Simulation summary

[r²SCAN with HSE06 band edges] hafnium zirconium oxide HfZrO4 (P-1), substitutional Pd impurity at the Zr site, ordered alloy (remark: a charge may not be stable; such peaks were too low in GaN): emission peak energy for radiative electron capture in charge state -1 = 0.93 eV
[r²SCAN with HSE06 band edges] lead zirconium oxide PbZrO3 (Pbam), substitutional Si impurity at the Pb site, Wyckoff site 4g, coordinated by 4 O atoms, average bond length 2.50 Å (remark: a lower state may be missing; such peaks were too low in GaN): emission peak energy for radiative hole capture in charge state 0 = 1.36 eV
[r²SCAN+rVV10 with HSE06 band edges] rhombohedral Bi2Te3 (R-3m), interstitial Ru (remark: a lower state may be missing; a charge may not be stable; such peaks were too low in GaN; this method missed its lab check on levels): emission peak energy for radiative hole capture in charge state +1 = 0.46 eV
[r²SCAN with HSE06 band edges] luzonite Ga3AlAs4 (P-43m), interstitial Ti, an ordered alloy (remark: a lower state may be missing; such peaks were too low in GaN): emission peak energy for radiative electron capture in charge state +2 = 1.07 eV
[r²SCAN with HSE06 band edges] Zn4SeS3 (P-43m), substitutional Ge impurity at the Zn site, ordered alloy (remark: a charge may not be stable; such peaks were too low in GaN): emission peak energy for radiative electron capture in charge state +1 = 1.06 eV
[r²SCAN with HSE06 band edges + a polaron self-interaction correction] α-quartz GeO2 (P3121), Be on Ge's site (remark: such peaks were too low in GaN): emission peak energy for radiative electron capture in charge state -1 = 0.78 eV
[r²SCAN with HSE06 band edges] MgZnO2 (Pmc21), Nb on Zn's site, an ordered alloy (remark: an unsure finite-size correction; such peaks were too low in GaN): emission peak energy for radiative hole capture in charge state +2 = 1.14 eV
[r²SCAN with HSE06 band edges] zinc-blende GaP, substitutional Pd impurity at the Ga site (remark: such peaks were too low in GaN): emission peak energy for radiative electron capture in charge state 0 = 1.36 eV
[r²SCAN+rVV10 with HSE06 band edges] alpha-As2Se3, substitutional Re impurity at the As site, 4e Wyckoff site, 3 Se neighbours, mean distance 2.43 Å (remark: a lower state may be missing; such peaks were too low in GaN): emission peak energy for radiative hole capture in charge state -1 = 0.90 eV
[r²SCAN with HSE06 band edges + a polaron self-interaction correction] Si2CN4 (Aea2), substitutional B impurity at the Si site (remark: such peaks were too low in GaN; this method missed its lab check on levels): emission peak energy for radiative electron capture in charge state 0 = 2.41 eV
[r²SCAN with HSE06 band edges] Al7BN8 (Cm), substitutional Cd impurity at the Al site, ordered alloy, Wyckoff position 4b, coordinated by 4 N at an average distance of 1.90 Å (remark: such peaks were too low in GaN; this method missed its lab check on levels): emission peak energy for radiative electron capture in charge state 0 = 3.47 eV
[r²SCAN with HSE06 band edges] scandium aluminum nitride ScAl7N8 (Cm), substitutional vanadium impurity at the Al site, alloy with ordered site occupancy, 2a crystallographic site with 4 adjacent nitrogen atoms, 1.91 Å away on average (remark: such peaks were too low in GaN; this method missed its lab check on levels): emission peak energy for radiative hole capture in charge state 0 = 2.03 eV